Within r2SCAN ΔSCF on HSE06 geometries, a Si atom (bonded to 3 O at 1.65 to 1.66 Å and 1 Si at 2.42 Å; 1.4 Å from the defect's centre; 5.2 Å into the amorphous SiO2 from the interface) at an O vacancy (charge 0; 6.2 Å into the amorphous SiO2 from the interface) in a stack of monoclinic-phase (001) HfO2 on top of a-SiO2 (remark: atoms' shifts narrowly missed their lab check; one small model of the interface; the frozen core made Si's shifts 12% too large in test molecules) is found to have a core-level Si 2p binding-energy shift (relative to the same atom without the defect) of -0.72 eV. The Si(Ga)–Cd(Ga) center in wurtzite gallium nitride (No. 186) (charge 0, atom: Si with 4 N at 1.73 to 1.79 Å, part of the defect) was studied in r2SCAN ΔSCF (remark: such values missed their lab check; the frozen core may make Si's shifts 10 to 20% too large), where its core-level Si 2p binding-energy shift (relative to Si on Ga's site at charge +1) equals -0.54 eV, its initial-state part of the Si 2p shift (relative to Si on Ga's site at charge +1) equals -0.54 eV and its final-state (screening) part of the Si 2p shift (relative to Si on Ga's site at charge +1) equals 0.00 eV. Si on Ga's site next to a vacancy of P in zinc-blende GaP (F-43m) (charge 0, atom: Si with 3 P at 2.32 to 2.35 Å, part of the defect) was studied in PBEsol ΔSCF on r2SCAN geometries (remark: such values missed their lab check; one k-point can split like atoms by about 0.3 eV; the frozen core may make Si's shifts 10 to 20% too large), where its core-level Si 2p binding-energy shift (relative to Si on Ga's site at charge +1) equals -1.55 eV. A Si atom (bonded to 4 Si at 2.35 to 2.56 Å; 3.5 Å from the defect's centre; 7.6 Å into the Si from the interface) at a Si vacancy (charge 0; 7.7 Å into the Si from the interface) in a stack of SiO2-covered Si(001) strained by 1.5% in biaxial compression was studied in r2SCAN ΔSCF on HSE06 geometries (remark: atoms' shifts narrowly missed their lab check; one small model of the interface; the frozen core made Si's shifts 12% too large in test molecules), where its core-level Si 2p binding-energy shift (relative to the same atom without the defect) equals 0.15 eV. Within r2SCAN ΔSCF on HSE06 geometries, a Si atom (bonded to 4 O at 1.57 to 1.71 Å; 3.2 Å from the defect's centre; 2.0 Å into the amorphous SiO2 from the interface) at a Si dangling bond (backed by three C) (charge +1; 0.6 Å into the 4H-SiC from the interface) in a stack of SiO2/4H-SiC(1-100) interface (remark: atoms' shifts narrowly missed their lab check; one small model of the interface; the frozen core made Si's shifts 12% too large in test molecules; includes this model's interface dipole) is found to have a core-level Si 2p binding-energy shift (relative to the mean line inside the 4H-SiC without the defect) of 3.27 eV. Within HSE06 ΔSCF on r2SCAN geometries, the V(C)–Sc(Si) center in 4H-silicon carbide (4H polytype, charge +1, on the C site with 4 Si at 1.88 to 1.90 Å and the Si site with 4 C at 1.88 to 1.89 Å, atom: Si with 3 C at 1.83 to 1.86 Å, 2.0 Å from the defect) (remark: such values missed their lab check; the frozen core may make Si's shifts 10 to 20% too large) is found to have a core-level Si 2p binding-energy shift (relative to the same site in the perfect crystal) of 0.67 eV and a core-level Si 2p binding-energy shift (relative to the mean over Si's sites in the perfect crystal) of 0.65 eV. A Si atom (bonded to 1 O at 1.67 Å, 2 Si at 2.36 to 2.37 Å and 1 Hf at 2.79 Å; 1.3 Å from the defect's centre; 0.4 Å into the Si from the interface) at an O vacancy (charge 0; 0.4 Å into the amorphous HfSiO4 from the interface) in a stack of HfSiO4 on (001)-oriented Si was studied in PBEsol ΔSCF on HSE06 geometries (remark: atoms' shifts narrowly missed their lab check; one small model of the interface; the frozen core made Si's shifts 12% too large in test molecules), where its core-level Si 2p binding-energy shift (relative to the same atom without the defect) equals -0.93 eV, its initial-state part of the Si 2p shift (relative to the same atom without the defect) equals -0.61 eV and its final-state (screening) part of the Si 2p shift (relative to the same atom without the defect) equals -0.32 eV. A Si atom (bonded to 1 B at 2.07 Å, 2 Si at 2.35 to 2.36 Å and 1 Ge at 2.45 Å; bonded to the added B; 0.8 Å into the Si0.75Ge0.25 from the interface) at a Si dangling bond (backed by two O and one Si) with B in place of the Si (charge 0; 1.1 Å into the amorphous SiO2 from the interface) in a stack of SiO2/Si0.75Ge0.25(110) strained to Si was studied in PBEsol ΔSCF on HSE06 geometries (remark: atoms' shifts narrowly missed their lab check; one small model of the interface; the frozen core made Si's shifts 12% too large in test molecules), where its core-level Si 2p binding-energy shift (relative to the mean line inside the Si0.75Ge0.25 without the defect) equals -0.14 eV, its initial-state part of the Si 2p shift (relative to the mean line inside the Si0.75Ge0.25 without the defect) equals -0.33 eV and its final-state (screening) part of the Si 2p shift (relative to the mean line inside the Si0.75Ge0.25 without the defect) equals 0.19 eV. A Si atom (bonded to 3 O at 1.61 to 1.66 Å and 1 Ga at 2.52 Å; 2.1 Å from the defect's centre; 1.1 Å into the amorphous SiO2 from the interface) at an N vacancy (charge -1; 0.6 Å into the GaN from the interface) in a stack of SiO2 film on the GaN(1-100) substrate was studied in r2SCAN ΔSCF on HSE06 geometries (remark: atoms' shifts narrowly missed their lab check; one small model of the interface; the frozen core made Si's shifts 12% too large in test molecules), where its core-level Si 2p binding-energy shift (relative to the mean line inside the amorphous SiO2 without the defect) equals -2.46 eV. A Si atom (bonded to 2 O at 1.66 to 1.75 Å, 1 N at 1.72 Å and 1 Si at 2.58 Å; 1.8 Å from the defect's centre; 1.3 Å into the amorphous Si4O5N2 from the interface) at an N vacancy (charge +1; 0.4 Å into the amorphous Si4O5N2 from the interface) in a stack of Si4O5N2 on (001)-oriented Si was studied in PBEsol ΔSCF on HSE06 geometries (remark: atoms' shifts narrowly missed their lab check; one small model of the interface; atoms move off their sites; the frozen core made Si's shifts 12% too large in test molecules; includes this model's interface dipole), where its core-level Si 2p binding-energy shift (relative to the mean line inside the Si without the defect) equals 3.22 eV, its initial-state part of the Si 2p shift (relative to the mean line inside the Si without the defect) equals 2.42 eV and its final-state (screening) part of the Si 2p shift (relative to the mean line inside the Si without the defect) equals 0.80 eV. A Si atom (bonded to 3 Si at 2.39 to 2.44 Å; 0.0 Å from the defect's centre; 0.2 Å into the Si from the Si/SiO2 interface at the channel's upper face) at a Si dangling bond (backed by three Si) (charge -1; 0.2 Å into the Si from the Si/SiO2 interface at the channel's upper face) in a stack of ZrO2 on SiO2/Si(001) was studied in PBEsol ΔSCF on HSE06 geometries (remark: atoms' shifts narrowly missed their lab check; one small model of the interface; the frozen core made Si's shifts 12% too large in test molecules), where its core-level Si 2p binding-energy shift (relative to the mean line inside the Si without the defect) equals -1.04 eV, its initial-state part of the Si 2p shift (relative to the mean line inside the Si without the defect) equals -1.00 eV and its final-state (screening) part of the Si 2p shift (relative to the mean line inside the Si without the defect) equals -0.04 eV. Within HSE06 ΔSCF on r2SCAN geometries, Si on Y's site next to Si on Y's site in cubic Y2O3 (Ia-3) (charge +2, on the Y site with 6 O at 2.25 to 2.33 Å, atom: Si with 4 O at 1.66 to 1.69 Å, part of the defect) (remark: such values missed their lab check; the frozen core may make Si's shifts 10 to 20% too large) is found to have a core-level Si 2p binding-energy shift (relative to Si on Y's site at charge +1) of 0.00 eV.